Mo-on-Mo(111) thermal ALD with bis(η5-cyclopentadienyl)dihydridomolybdenum dosed before O3 in each cycle, doses: 10 Pa for 2 s then 100 Pa for 10 s, with 5 s purges; a mean-field microkinetic model on optB88-vdW//rev-vdW-DF2 (worse than guessing on published processes) (remark: this model missed its lab check; the growth of metal is probably false, as such processes give oxides; the precursor already loosens a ligand as it lands; the model has no sink for the precursor's carbon, so any that stays limits growth; saturation is unsure, as dense layers rebuild the surface; self-limited growth); net number of Mo atoms deposited per unit area per cycle at 400 °C: 2.5 atoms/nm²
thermal ALD of MoSi2 on Si-terminated tetragonal MoSi2(112) from Mo(N(CH3)2)4, then SiH2I2, doses: 10 Pa for 2 s then 100 Pa for 10 s, with 5 s purges; a mean-field microkinetic model on rev-vdW-DF2 (worse than guessing on published processes) (remark: this model missed its lab check; growth from the precursor alone may be false; the model has no sink for the precursor's carbon, so any that stays limits growth; unlimited, CVD-like growth from an endless supply of gas, off the film's composition, with solid Mo2C favoured); net number of Mo atoms deposited per unit area per cycle at 400 °C: 11000 atoms/nm²; net number of Si atoms deposited per unit area per cycle at 400 °C: 2.7 atoms/nm²